DFT results

With transition-state theory on r²SCAN+rVV10 (no better than guessing on published processes), we obtain for the initial uptake of MoCl5 after the inhibitor ethanol (100 Pa; a layer with a one-molecule gap in each cell wherever it stays) on bare Mo(110) versus amorphous Ta2O5 with 4.7 OH per nm² (precursor at 10 Pa) (remark: this method missed its lab check on sticking probabilities; first steps on ideal surfaces, not a film's selectivity; one patch of a glass that a learned potential made; the limits are for a further step that takes 1 s or no time; the slab has a lower form; this approach missed its lab check on selectivity; uptake on Mo(110) is rough; uptake on Ta2O5 is rough) a lower bound on the orders of magnitude by which uptake is faster on Mo(110) than on Ta2O5 at 250 °C of 2.2, a lower bound on the orders of magnitude by which uptake is faster on Mo(110) than on Ta2O5 at 400 °C of 2.7, an upper bound on log10 of the uptake-rate ratio, Mo(110) to Ta2O5, at 250 °C of 4.2 and an upper bound on log10 of the uptake-rate ratio, Mo(110) to Ta2O5, at 400 °C of 4.1.